Q: What does WC give for TaV3 (space group No. 225)?
A: The density of states within about 0.2 eV of the Fermi level is 1.775 states/eV per atom and the mean Fermi velocity is 3.752 10⁵ m/s.

Q: What does HSE06 give for Mo5Y (space group No. 123) (with the lattice vectors of ScMo5)?
A: The density of states within about 0.2 eV of the Fermi level is 0.562 states/eV per atom.

Task: estimate the rSCAN result for C3TaTi5 (space group No. 146).
Answer: density of states within about 0.2 eV of the Fermi level 0.885 states/eV per atom

Task: estimate the MN12-SX result for BaC2Fe2 (space group No. 139) (+3% (001) biaxial strain).
Answer: density of states within about 0.2 eV of the Fermi level 0.178 states/eV per atom

Q: What does PBEsol+SOC give for Au2Ti (space group No. 139) (uniaxial strain ε = +2.4% along [100])?
A: The density of states within about 0.2 eV of the Fermi level is 0.610 states/eV per atom, the largest spin moment on one atom is 0.253 μB and the largest orbital moment on one atom, in size is 0.048 μB.

Task: estimate the r²SCAN-L result for Ag3As (space group No. 59).
Answer: density of states within about 0.2 eV of the Fermi level 0.223 states/eV per atom

Q: What does rev-vdW-DF2 give for 1T-PdSe2 (space group P-3m1) (-1% uniaxial strain along [0001])?
A: The density of states within about 0.2 eV of the Fermi level is 0.421 states/eV per atom, the mean Fermi velocity is 5.408 10⁵ m/s, the energy relative to the unstrained cell is 0.332 meV/atom and the uniaxial stress, positive in tension is -0.479 GPa.

Q: What does PBEsol+D3(BJ) give for InGa3P2Bi2 (space group Pm)?
A: The density of states within about 0.2 eV of the Fermi level is 0.135 states/eV per atom.

Q: What does r²SCAN+SOC give for BCo3Hf (space group No. 221) (remark: doubtful: the average over energy may be far from the value at the Fermi level itself, and can even change the other way)?
A: The density of states within about 0.2 eV of the Fermi level is 0.330 states/eV per atom.

Task: estimate the HSE06 result for AlGaNbTi (space group No. 47).
Answer: density of states within about 0.2 eV of the Fermi level 0.397 states/eV per atom and mean Fermi velocity 6.471 10⁵ m/s

Task: estimate the rMS-RPBEl result for AlIn4NSb4 (space group No. 160).
Answer: density of states within about 0.2 eV of the Fermi level 0.158 states/eV per atom

Task: estimate the r²SCAN+rVV10 result for MnO3Sr2 (space group No. 71) (uniaxial strain ε = +0.5% along [010]).
Answer: density of states within about 0.2 eV of the Fermi level 0.104 states/eV per atom, spin polarisation near the Fermi level 4.44 % and largest spin moment on one atom 3.230 μB

Q: What does LDA give for LaY2NC2 (space group P-3m1)?
A: The density of states within about 0.2 eV of the Fermi level is 1.130 states/eV per atom.

Task: estimate the SCAN+rVV10 result for C2Sc3Te2Y (space group No. 156).
Answer: density of states within about 0.2 eV of the Fermi level 0.264 states/eV per atom

Task: estimate the WC result for Mo5Ti (space group No. 65) (with the lattice vectors of VMo5).
Answer: density of states within about 0.2 eV of the Fermi level 0.465 states/eV per atom

Task: estimate the PBEsol result for Ru2NiAl3 (space group P-3m1) (at 5 GPa).
Answer: density of states within about 0.2 eV of the Fermi level 0.227 states/eV per atom

Task: estimate the HISS result for GePt4Si (space group No. 123).
Answer: density of states within about 0.2 eV of the Fermi level 0.188 states/eV per atom

Q: What does optB88-vdW give for rock-salt InN (space group No. 225)?
A: The density of states within about 0.2 eV of the Fermi level is 0.066 states/eV per atom.

Task: estimate the rSCAN result for LaScIr (space group P4/nmm).
Answer: density of states within about 0.2 eV of the Fermi level 1.099 states/eV per atom

Q: What does SCAN+rVV10 give for In4SSe (space group No. 12) (+2% (001) biaxial strain)?
A: The density of states within about 0.2 eV of the Fermi level is 0.265 states/eV per atom, the energy relative to the unstrained cell is 3.100 meV/atom and the mean in-plane stress, positive in tension is 0.754 GPa.

Task: estimate the PBEsol result for AuBiPb (space group No. 156).
Answer: density of states within about 0.2 eV of the Fermi level 0.473 states/eV per atom and mean Fermi velocity 9.718 10⁵ m/s

Task: estimate the LDA result for AlHg3La (space group No. 107) (with the lattice vectors of LaZn3Al).
Answer: density of states within about 0.2 eV of the Fermi level 0.350 states/eV per atom

Task: estimate the HSE06 result for AgAuGe2Sr (space group No. 119).
Answer: density of states within about 0.2 eV of the Fermi level 0.279 states/eV per atom

Q: What does HISS give for CdNi4Sc (space group No. 216) (with the lattice vectors of ScNi4Zn)?
A: The density of states within about 0.2 eV of the Fermi level is 0.359 states/eV per atom.

Task: estimate the LDA result for BiLaNi (space group No. 194).
Answer: density of states within about 0.2 eV of the Fermi level 0.541 states/eV per atom

Task: estimate the TASK result for AuCo4Sc (space group No. 216) (remark: doubtful).
Answer: density of states within about 0.2 eV of the Fermi level 0.921 states/eV per atom

Task: estimate the BEEF-vdW result for Ga5YZn (space group No. 123).
Answer: density of states within about 0.2 eV of the Fermi level 0.328 states/eV per atom

Task: estimate the PBEsol+SOC result for NbTiVW (space group No. 216) (-0.75% (001) biaxial strain).
Answer: density of states within about 0.2 eV of the Fermi level 1.664 states/eV per atom and mean Fermi velocity 3.765 10⁵ m/s

Task: estimate the HSE06 result for NbSe2Te2W (space group No. 156).
Answer: density of states within about 0.2 eV of the Fermi level 0.427 states/eV per atom

Q: What does PBEsol give for CSn3 (space group No. 166)?
A: The density of states within about 0.2 eV of the Fermi level is 0.393 states/eV per atom, the Drude plasma energy (mean over directions) is 7.705 eV, the Drude plasma energy (in the basal plane) is 8.134 eV, the Drude plasma energy (along c) is 6.764 eV, the resistivity times mean free path, ρλ (mean over directions) is 9.694 10⁻¹⁶ Ω m² and the resistivity times mean free path, ρλ (in the basal plane) is 9.097 10⁻¹⁶ Ω m².

Task: estimate the r2SCAN result for CNNbTi (space group No. 160).
Answer: density of states within about 0.2 eV of the Fermi level 0.341 states/eV per atom and mean Fermi velocity 6.397 10⁵ m/s

Q: What does HSE06 give for Cu2PdZn4 (space group I4/mmm)?
A: The density of states within about 0.2 eV of the Fermi level is 0.202 states/eV per atom, the shear modulus (Hill average) is 40.58 GPa, the Young's modulus (Hill average) is 107.4 GPa, the elastic constant C11 is 163.5 GPa, the elastic constant C12 is 47.72 GPa and the elastic constant C13 is 92.99 GPa.